Simulation summary

rev-vdW-DF2//r2SCAN+rVV10 predicts that butanethiol adsorbed on hydroxylated wurtzite ZnO(0001), with 5.6 bridging OH per nm² (1.08 nm² cell) (remark: not checked against measurements; includes a rearrangement of the surface; the polar slab has an unscreened field) has a non-dissociative adsorption energy (negative if bound) of -0.64 eV.

harmonic transition-state theory on optB88-vdW//rev-vdW-DF2 predicts that the reaction MoHCp2* → MoCp2* + H* on Mo/Si-terminated tetragonal MoSi2(110) (remark: the same calculation in rev-vdW-DF2 missed its lab check on barriers) has a log10(kf/s⁻¹) at 200 °C of 7.9, a log10(kf/s⁻¹) at 300 °C of 8.9, a log10(kf/s⁻¹) at 400 °C of 9.6 and a log10(k_rev/s⁻¹) at 300 °C, per site at unit coverages of 8.9.